DFT results

rhombohedral GaAlO₃(0001) surface [R3̄, rhombohedral], 17.9 Å thick layer by PBE+D3 => VBM depth below vacuum 6.62 eV